First-principles data

Within r2SCAN+rVV10, Fe_3/ML-MoSe2 (ML = monolayer) (remark: this method missed its lab check; reactions weren't searched for, so a lower one may exist) is found to have an energy difference E(surface bonds broken) − E(lowest intact form) of -3.15 eV.
the clean RuO2(110) surface with an adsorbed Mn_6 cluster was studied in PBEsol (remark: the slab's magnetism may be an artefact; the same calculation in r2SCAN+rVV10 missed its lab check; reactions weren't searched for, so a lower one may exist), where its energy difference E(surface bonds broken) − E(lowest intact form) equals -1.19 eV.